First-principles data

DFT (r2SCAN) gives Va_Ge× (site 2 of 2) in Zr₂Ge (space group P31m, #157) (27-atom cell) an average outward displacement of the defect's nearest neighbors of 0.013 Å and a maximum host-atom displacement Δr_max of 0.177 Å.
hybrid DFT (HSE06) predicts that a neutral O vacancy (next to 2 Ge and 1 Sn) in HfSnGe2O8 (space group C2/m) (36-atom cell) has an average outward displacement of the defect's nearest neighbors of -0.108 Å and a maximum host-atom displacement Δr_max of 0.746 Å.
DFT (r2SCAN) gives Va_In× (next to 4 Ag and 4 In) in Sr₃Ag₈In₃ (space group C2/m, #12) (28-atom cell) an average outward displacement of the defect's nearest neighbors of -0.103 Å and a maximum host-atom displacement Δr_max of 0.196 Å.
DFT (PBEsol) gives Eu_Pt× in EuPt₂Si₂ (space group Fmmm, #69) (30-atom cell) an average outward displacement of the defect's nearest neighbors of 0.255 Å and a maximum host-atom displacement Δr_max of 0.298 Å.
DFT (r2SCAN) gives Va_Fe× in Ta₄FeZn (space group P4/mcc, #124) (24-atom cell) an average outward displacement of the defect's nearest neighbors of -0.048 Å and a maximum host-atom displacement Δr_max of 0.076 Å.
DFT (r2SCAN) predicts that Va_Ni× (site 1 of 2) in Sc₅PdNi₄ (space group P4/mmm, #123) (40-atom cell) has an average outward displacement of the defect's nearest neighbors of -0.014 Å and a maximum host-atom displacement Δr_max of 0.113 Å.
DFT (r2SCAN) predicts that a neutral Ti-on-Cu antisite (12-fold site) in Ti3Cu4Si2 (space group P-62m) (27-atom cell) has an average outward displacement of the defect's nearest neighbors of 0.028 Å and a maximum host-atom displacement Δr_max of 0.138 Å.
DFT (r2SCAN) predicts that a neutral Ba vacancy (site 1 of 2) in Ba3CaSe4 (space group P4/mmm) (32-atom cell) has an average outward displacement of the defect's nearest neighbors of 0.145 Å and a maximum host-atom displacement Δr_max of 0.275 Å.
DFT (r2SCAN) gives a neutral Ge-on-Pt antisite (5-fold site) in La2Pt3AgGe4 (space group P-4m2) (30-atom cell) an average outward displacement of the defect's nearest neighbors of 0.082 Å and a maximum host-atom displacement Δr_max of 0.177 Å.
hybrid DFT (HSE06) gives a neutral Li vacancy in LiLa2MoO6 (space group P21/c) (40-atom cell) an average outward displacement of the defect's nearest neighbors of 0.119 Å and a maximum host-atom displacement Δr_max of 0.176 Å.
rVV10 gives Va_Cl× (3-fold site) in NaAgCl₆ (space group P1̄, #2) (32-atom cell) an average outward displacement of the defect's nearest neighbors of 0.167 Å and a maximum host-atom displacement Δr_max of 1.063 Å.
DFT (r2SCAN) predicts that Cu_Mg× (site 1 of 2) in Mg₄Pt₅Cu (space group P4/mmm, #123) (40-atom cell) has an average outward displacement of the defect's nearest neighbors of -0.032 Å and a maximum host-atom displacement Δr_max of 0.080 Å.